Computed values

According to ωB97M-V with measured sublimation enthalpies, the reaction W(C6H6)2(g) + 6 O2(g) → W(s) + C6H6(g) + 6 CO2(g) + 3 H2(g) (remark: this method missed its lab check) has a ΔH_298K for the reaction of -27.51 eV.